Computed values

NdGaO₃(110) (Pnma) on a TiO₂(101) (P4₂/mnm) substrate by r2SCAN+rVV10 with HSE06 band edges (remark: 4f levels left out) => valence offset (film less substrate) -0.713 eV, conduction offset (film less substrate) 1.59 eV
Ho₂O₃(110) (Ia-3) on a ZrO₂(110) (Fm-3m) substrate by r2SCAN+rVV10 with HSE06 band edges (remark: 4f levels left out) => valence offset (film less substrate) -0.352 eV, conduction offset (film less substrate) 0.189 eV
LiCl(100) (Fm-3m)/RbLaSe₂(11-20) (R-3m) stack by r2SCAN+rVV10 => work of separation 0.438 J/m², shortest distance across 2.47 Å, interface dipole 0.240 eV
P-3m1 SnS2(0001) on C2/c GdNbO4(110) by r2SCAN+rVV10 => work of separation 0.411 J/m², shortest distance across 2.81 Å, interface dipole 0.218 eV
P21/m Ta2Se3(10-1) on Fm-3m NaH(100) by r2SCAN+rVV10 (remark: this method failed a lab check: work of separation) => work of separation 0.689 J/m²
LiBr(100) (Fm-3m)/TiO₂(112) (I4₁/amd) stack by r2SCAN+rVV10 => work of separation 0.682 J/m², shortest distance across 1.92 Å, interface dipole -0.609 eV
P63/mmc V2AlC(0001) on P-4m2 AlGaAs2(100) [zincblende (110)] by r2SCAN+rVV10 => shortest distance across 2.35 Å, interface dipole 0.538 eV
Bi₂TeO₅(100) (Aem2) on a SiGe(110) (F-43m) substrate by r2SCAN+rVV10 with HSE06 band edges => valence offset (film less substrate) -1.91 eV, conduction offset (film less substrate) 0.171 eV
HfSiO₄(101) (I4₁/amd) on a HfS₃(001) (P2₁/m) substrate by r2SCAN+rVV10 with HSE06 band edges => valence offset (film less substrate) -0.382 eV, conduction offset (film less substrate) 4.97 eV
LiF(100) (Fm-3m)/CaCN₂(11-20) (R-3m) stack, coincidence cell 2 by r2SCAN+rVV10 => work of separation 0.574 J/m², shortest distance across 2.40 Å, interface dipole -0.504 eV
Al₂O₃ covered by AuOs by r2SCAN meta-GGA (remark: a learned potential made the glass; this method failed a lab check: effective work function on HfO₂) => effective work function 4.73 eV
SrF₂(110) (Fm-3m)/RbNdS₂(10-14) (R-3m) stack, coincidence cell 2 by r2SCAN+rVV10 => work of separation 0.779 J/m², shortest distance across 2.42 Å, interface dipole -1.23 eV
MgI₂(0001) (P-3m1)/HfO₂(111) (Fm-3m) stack by r2SCAN+rVV10 => work of separation 0.252 J/m², shortest distance across 3.29 Å, interface dipole -0.0339 eV
Fm-3m LiBr(100) on P41212 MgAs4(100), fit 2 by r2SCAN+rVV10 => work of separation 0.220 J/m², shortest distance across 2.65 Å, interface dipole -0.168 eV
P21212 Pd7Se4(100) on Pmc21 AlInN2(010) [wurtzite (10-10)] by r2SCAN+rVV10 with HSE06 band edges (remark: this method failed a lab check: a barrier's change between two metals on one substrate) => electron barrier 0.911 eV, hole barrier 1.60 eV
In0.625Ga0.375As0.875Sb0.125/In0.375Al0.625As0.6875Sb0.3125 on In0.25Al0.75As(001) by HSE06 + spin-orbit coupling => electron barrier from the first layer into the second 0.862 eV, hole barrier from the first layer into the second 0.0758 eV, calculated first layer's gap 0.354 eV, calculated second layer's gap 1.29 eV
ScNi₂(100) (Fd-3m)/AlN(10-10) (P6₃mc) stack by r2SCAN+rVV10 (remark: this method failed a lab check: work of separation) => work of separation 3.09 J/m²
Rh(001) on Mg2SiO4(100) (olivine structure) by r2SCAN+rVV10 (remark: this method failed a lab check: a work of adhesion's change between two substrates) => work of separation 1.12 J/m², work of adhesion (at most twice the metal's surface energy) 1.12 J/m², contact angle 130 degrees
Cu(100) (Fm-3m)/Sr₃V₂O₈(01-15) (R-3m) stack by r2SCAN+rVV10 => shortest distance across 2.00 Å, interface dipole 1.22 eV
VS₂–1L-SnO interface by r2SCAN+rVV10 with HSE06 band edges (remark: this method failed a lab check: a barrier's change between two contacts, against spectra) => electron barrier 2.92 eV, hole barrier 1.06 eV
Pt(110) (Fm-3m) deposited on CaTiO₃(010) (Pnma), coincidence cell 4 by r2SCAN+rVV10 with HSE06 band edges (remark: this method failed a lab check: a barrier's change between two metals on one substrate) => electron barrier 0.867 eV, hole barrier 3.06 eV
RbNdO₂(10-14) (R-3m) on a BaTiO₃(010) (Amm2) substrate by r2SCAN+rVV10 with HSE06 band edges (remark: 4f levels left out) => valence offset (film less substrate) 0.750 eV, conduction offset (film less substrate) 2.02 eV
GeO₂(110) (P4₂/mnm)/ZrO₂(110) (Fm-3m) stack by r2SCAN+rVV10 => work of separation 1.61 J/m², shortest distance across 1.79 Å, interface dipole 2.96 eV
HfO₂ covered by Sc₃Pt by r2SCAN with HSE06 band edges (remark: a learned potential made the glass; doubtful) => hole barrier 4.54 eV
Cu(110) (Fm-3m)/Ni(110) (Fm-3m) stack, coincidence cell 3 by r2SCAN+rVV10 => work of separation 4.86 J/m², shortest distance across 2.48 Å, contact potential 0.226 eV
ZnS [P4₂/mnm, No. 136] by r2SCAN meta-GGA => net moment 0.0 μB per atom
InAs–In₀.₁₈₇₅Al₀.₈₁₂₅As₀.₅Sb₀.₅ heterointerface (substrate: InP(001)) by HSE06 + spin-orbit coupling => electron barrier from the first layer into the second 1.15 eV, hole barrier from the first layer into the second 0.0356 eV, calculated first layer's gap 0.319 eV, calculated second layer's gap 1.50 eV
P63/mmc MnAs(10-10) on Fm-3m Cu(100) by r2SCAN+rVV10 => work of separation 2.01 J/m², shortest distance across 2.29 Å, contact potential 0.297 eV
Ga₄Ti₈N [P4/mbm, No. 127] by r2SCAN meta-GGA => density 5.73 g/cm³, cohesive energy 4.82 eV/atom, states at Fermi level 0.576 per eV per atom
Cmce Bi2TeO6(010) on P42/nmc HfO2(100) by r2SCAN+rVV10 => work of separation 2.12 J/m², shortest distance across 2.04 Å, interface dipole 1.53 eV
ReZrSi [P4₁22, No. 91], (001) facet by r2SCAN meta-GGA => surface energy 2.3 J/m²
NiGe(011) (Pnma)/CdS(10-10) (P6₃mc) stack by r2SCAN+rVV10 (remark: this method failed a lab check: work of separation) => work of separation 0.817 J/m²